Simulation summary

At the r2SCAN level, the neutral Al vacancy (Vac_Al) (13-fold site) in Al3 Ni2 V1 in P4/mmm (supercell size: 24 atoms, reference: pure elements) shows a formation energy of 3.15 eV.
According to PBEsol, the neutral La vacancy (VLa) (next to 5 P and 1 Sb) in La5 P4 Sb1 in C2/m (supercell size: 30 atoms, reference: pure elements) has a formation energy of 6.71 eV.
At the vdW-DF3-opt1 level, the neutral S vacancy (VS) (site 3 of 3) in Pb4 S5 Sn1 in C2/m (supercell size: 30 atoms, reference: pure elements) (remark: doubtful: it includes the strain energy of another functional's geometry) shows a formation energy of 2.40 eV.
According to PBEsol, a neutral Pd vacancy (8-fold site) in MgPd7Te2 in I4/mmm (30-atom cell, from the pure elements) has a formation energy of 0.46 eV.